First-principles data

HSE06 run on near-interface V_As plus H for Al2O3 on In-terminated InAs(001), d = 2.0 Å into InAs, measured from interface 1 (Al2O3 on the upper, cation-terminated (001) face of InAs) (remark: one site in one model; shallow levels aren't counted; includes a wider rearrangement of the stack; its depth differs with its charge) finished: stable charge across the gap of InAs = 2 e